- polar orthorhombic (Pca21) ZrO2 with Y on 3.12% of the cation sites and Nb on 3.12% of the cation sites, stress-free, one quasi-random Zr30YNbO64 cell, uniform polarization reversal with oxygen crossing the cation planes, through Pbcm: DFT (LDA) (remark: not checked against measurements) polarization reversal barrier 129.5 meV per formula unit, ΔE(reversed − initial), same dopant site occupancy 0.1 meV per formula unit, P_sp (half the switching charge along c) 66.2 μC cm⁻²
- yttrium-doped wurtzite Al₀.₇₅Sc₀.₂₅N (8.33% of cation sites), (0001) layer under equibiaxial strain of -3%, one Al₃₂Sc₁₂Y₄N₄₈ special quasi-random cell, domain-wall-free polarity inversion through the h-BN-like layered structure: r²SCAN+rVV10 (remark: not checked against measurements) polarization reversal barrier 502.3 meV per formula unit, ΔE(reversed − initial), same dopant site occupancy 14.7 meV per formula unit
- Mg and Ta co-doped wurtzite AlN (25% and 12.5% of cation sites, respectively), (0001) thin film, +3% epitaxial strain, one Al₃₀Mg₁₂Ta₆N₄₈ SQS supercell, lowest unconstrained path found for ferroelectric switching of 48 f.u.: r²SCAN+rVV10 (remark: not checked against measurements) polarization reversal barrier 47.1 meV per formula unit
- polar orthorhombic (Pca21) ZrO₂ with Sr on 3.12% of the cation sites and compensating vacancies on 1.56% of the O sites, film orientation (001), biaxial strain -2%, one Zr₃₁SrO₆₃ SQS, switching path: uniform, polar ↔ spacer layer swap: r²SCAN+rVV10 (remark: not checked against measurements) polarization reversal barrier 52.7 meV per formula unit, ΔE(reversed − initial), same dopant site occupancy 28.2 meV per formula unit, P_sp (half the switching charge along c) 55.2 μC cm⁻²
- polar o-HfO₂ co-doped with cation-site Y (3.12%) and anion-site F (1.56%), cell relaxed to zero stress, single Hf₃₁YO₆₃F SQS, lowest-energy polarization inversion path found with no imposed uniformity, 32 f.u.: DFT-PBEsol (remark: not checked against measurements) polarization reversal barrier 57.2 meV per formula unit
- polar orthorhombic (Pca21) Hf0.5Zr0.5O2 with Ti on 6.25% of the cation sites, (111) film at 0% biaxial strain, one quasi-random Hf15Zr15Ti2O64 cell, uniform polarization reversal with oxygen crossing the cation planes, through Pbcm: r²SCAN+rVV10 (remark: not checked against measurements) polarization reversal barrier 138.1 meV per formula unit, ΔE(reversed − initial), same dopant site occupancy 0.4 meV per formula unit, P_sp (half the switching charge along c) 68.4 μC cm⁻², P_s along the film normal 39.9 μC cm⁻²
- ytterbium-doped wurtzite GaN (25% of cation sites), zero stress, single Ga₃₆Yb₁₂N₄₈ SQS, homogeneous polarization switching via the nonpolar h-BN-like phase: HSE06 on r²SCAN+rVV10 geometries (remark: not checked against measurements) polarization reversal barrier 307.6 meV per formula unit
- Pca2_1 ZrO₂:(Y,Ga) with 6.25% Y and 6.25% Ga on the cation sublattice and 3.12% charge-compensating V_O on the O sublattice, cell relaxed to zero stress, single Zr₂₈Y₂Ga₂O₆₂ SQS, lowest-energy polarization inversion path found with no imposed uniformity, 32 f.u.: HSE06 on r²SCAN+rVV10 geometries (remark: not checked against measurements) polarization reversal barrier 66.4 meV per formula unit